Simulation summary

formula & symmetry & method & theoretical least direct gap [eV] \\
\hline
GdOF & #129 & HSE06 & 6.67 \\